First-principles data

According to SG4, cubic Laves phase Cr2Zr (remark: without LO-TO splitting) has a maximum zone-center phonon frequency (no LO-TO splitting) of 349 cm-1.

According to PET-OMAD-S (machine-learned potential), K2H2S (I4/mmm) has a lowest Γ-point phonon frequency excluding acoustic modes (imaginary reported as negative) of -151.9 cm-1.

According to DFT-HSE06, LiSr2AgO4 (P4/mmm) (+3% uniaxial strain along [001]) has an a-axis lattice constant of 5.684 Å, a length of lattice vector c of 3.502 Å, a mass per unit volume of 5.196 g/cm3, a mean nearest-neighbour distance of 2.163 Å, a shortest Li–neighbor distance in the first coordination shell of 2.032 Å and a longest Li bond length in the first coordination shell of 2.032 Å.

According to DFT (LDA), MoCl6 (P-31m) (at 1.5 GPa) has a mean atomic volume of 20.7 A^3/atom.

According to DFT (LDA), KScO2 (P4/nmm) has a heat of formation of -3.03 eV atom⁻¹.

At the DFT-r2SCAN level, RbTaO3 (R-3) (on the lattice of KTaO3) (remark: without LO-TO splitting) shows a maximum zone-center phonon frequency (no LO-TO splitting) of 813 cm-1.

At the DFT-PBEsol level, MnCoZn4 intermetallic (P4/mmm) (uniaxially strained by -2% along [100]) shows a length of lattice vector c of 10.19 Å, a mass per unit volume of 8.294 g/cm3, a mean nearest-neighbour distance of 2.511 Å, a shortest Mn–neighbor distance in the first coordination shell of 2.572 Å, a longest Mn bond length in the first coordination shell of 2.734 Å and an average Poisson strain of 0.903 %.

At the HISS level, Zn2Al7 (P-31m) shows a calculated E_g of 0.00 eV.

According to DFT-PBEsol, AlRuBiLaO6 (R3) has a lowest Γ-point phonon frequency excluding acoustic modes (imaginary reported as negative) of 112.0 cm-1.

At the HISS level, cadmium hafnium nitride (CdHfN2) (P3m1) shows a calculated E_g of 2.95 eV.

At the DFT-r2SCAN level, Zr2MgIn (Cmmm) shows an electronic density of states near the Fermi level (within about 0.2 eV) of 0.716 states/eV per atom, a ⟨v_F⟩ of 3.680 10⁵ m/s, a direction-averaged ω_p of 4.060 eV and an orientation-averaged ρλ product of 14.22 10⁻¹⁶ Ω m².

At the DFT-PBEsol level, barium zirconium tin oxide (Ba2ZrSnO6) (Fm-3m) shows a lattice thermal conductivity at 300 K, averaged over x, y and z of 6.213 W/m-K and an orientation-averaged phonon thermal conductivity at 300 K for isotopically pure material of 6.264 W/m-K.

According to DFT-r2SCAN, MgZr2Sn intermetallic (P4/mmm) has an electronic density of states near the Fermi level (within about 0.2 eV) of 0.770 states/eV per atom, a ⟨v_F⟩ of 4.302 10⁵ m/s, a direction-averaged ω_p of 4.652 eV, a Drude plasma frequency for light polarized in the basal plane of 4.929 eV, a c-axis Drude plasma frequency of 4.041 eV and an orientation-averaged ρλ product of 11.58 10⁻¹⁶ Ω m².

According to r²SCAN+rVV10, K2MoBr6 (R-3) (remark: without LO-TO splitting) has a maximum zone-center phonon frequency (no LO-TO splitting) of 239 cm-1.

According to DFT-PBEsol, yttrium lutetium zirconium phosphide (YLu3Zr2P6) (Amm2) ((010) in-plane biaxial strain of +1.5%) has a mean atomic volume of 20.1 A^3/atom.

According to DFT-r2SCAN, RbK2OCl (P4/mbm) has a calculated minimum direct energy gap of 1.373 eV.

According to rSCAN, ordered KIn0.5Ga0.5H2 (Amm2) has an electron band mass of 0.14 mₑ.

According to GW (G0W0@HSE06), Te2As2S (R-3m) (under 1 GPa pressure) has a calculated E_g of 0.80 eV.

According to SevenNet-0 (machine-learned potential), ZrRuFeGe (F-43m) has a lowest Γ-point phonon frequency excluding acoustic modes (imaginary reported as negative) of 77.46 cm-1.

According to rigid-ion Morse (force field), ordered Mg0.5Zn0.5O (P4/mmm) (uniaxially strained by +1.5% along [110]) has a mean atomic volume of 9.4 A^3/atom.

At the rVV10 level, magnesium tantalum iodide (MgTaI4) (R-3m) shows an incompressibility of 24 GPa.

According to DFT-PBEsol, ZnCd5S5Te (Cm) (remark: without LO-TO splitting) has a maximum zone-center phonon frequency (no LO-TO splitting) of 330 cm-1.

According to DFT-PBEsol, Au4Ag3 intermetallic (I4/mmm) has an electronic density of states near the Fermi level (within about 0.2 eV) of 0.308 states/eV per atom.

According to DFT-r2SCAN, Pb2ZnSe3 (Cc) has a mean atomic volume of 29.7 A^3/atom.